compound; symmetry; system; theory; remark; mean electron effective mass [m_e]
B7NP6; I-4m2; +1.5% biaxial strain in the (001) plane; PBEsol; -; 0.32
arsenopyrite-type IrN2; -; under biaxial strain of -2.25% in the (100) plane, other dimensions fixed; HSE06; -; 1.57
rhombohedral Ge2S3H2; R-3, rhombohedral; under biaxial strain of -0.75% in the (0001) plane; r²SCAN+D3(BJ); -; 0.73
orthorhombic BaYNaTe3; Cmcm, orthorhombic; -; TASK; -; 0.50
trigonal CsCaBiBr6; P-31c, trigonal; -; PBEsol; -; 2.16
monoclinic Bi3SbO2S4; Cm, monoclinic; -; LDA; doubtful; 0.30
triclinic C16H11ClO; P1, triclinic; -; HSE06+D3(BJ); doubtful; 5.54
tetragonal Au2CdSiSe4; I-42m, tetragonal; -; HSE06; -; 0.05
monoclinic C14H10; P2_1, monoclinic; P = 1 GPa; PBEsol+D3(BJ); doubtful; 2.75
C14H10B2Cl4O4; P-1; -; LDA; doubtful; 3.30
monoclinic LiAuH2S2; Pm, monoclinic; -; r2SCAN; -; 0.26
NaMnPO5; P-1; +3% shear strain between [001] and [010]; r2SCAN; doubtful; 2.19
rhombohedral KScC2O6; R-3, rhombohedral; keeping the KTlC2O6 lattice; PBEsol; -; 1.35
hexagonal BN; P-6m2, hexagonal; +2% [1-100] uniaxial strain; HSE06; doubtful; 0.72
BaZrN2; P4/nmm; -; TASK; doubtful; 0.34
orthorhombic CH4N2S; P2_12_12, orthorhombic; -; TASK; -; 1.56
Mg2BeCd3S6; P3m1; -; HSE06; -; 0.26
KLaSn2O6; P4/mmm; +2.4% uniaxial strain along [100]; SCAN; -; 0.23
triclinic Au2HPSe4; P1, triclinic; -; r2SCAN; doubtful; 0.99
AuAlO2; Pna21; -; r2SCAN; -; 0.98
rhombohedral YLuO3; R-3c, rhombohedral; -; r2SCAN; -; 0.49
SrCaMgH6; P3m1; -; N12; -; 0.46
HgZn5Se4Te2; P31m; -; r2SCAN; -; 0.10
α-KrF2; I4/mmm, tetragonal; -; LDA; -; 0.82